Formula & Symmetry & Functional & Volume [A^3/atom] \\
\hline
GdTa6Cl18 & R-3 & r²SCAN+rVV10 & 25.0 \\
ScNiIrAl & F-43m & DFT-r2SCAN & 14.4 \\
CeRu2SiC & Cmcm & DFT-r2SCAN & 15.5 \\
HfZrCo2 & Cmcm & DFT-r2SCAN & 16.2 \\